graphite (0001), one impact of a neutral 5 eV Ar atom, target at 0 K, bombarded at 45° to the normal, line of incidence 1.90 and 0.92 Å from two C atoms in the top surface plane by r2SCAN molecular dynamics (remark: not checked against measurements; the total energy wasn't well conserved; one trajectory, not a mean) → kinetic energy of the reflected Ar 2.72 eV, share of its energy that the reflected Ar keeps 54.4 %
surface obtained by adding 10.2 Cl atoms per nm² to pristine Si(100) with tilted dimers in p(2×2) order, one impact of a neutral 25 eV Ar atom, incident along the normal, on a line that passes 1.55 Å from Cl 0.7 Å below the top and 1.81 Å from Cl 1.9 Å below the top, slab at 0 K by r2SCAN molecular dynamics (remark: not checked against measurements; one trajectory, not a mean) → kinetic energy of the reflected Ar 2.09 eV, share of its energy that the reflected Ar keeps 8.4 %, exit angle of the reflected Ar (from the normal) 15 degrees, scattering angle of the reflected Ar (from its incident direction) 165 degrees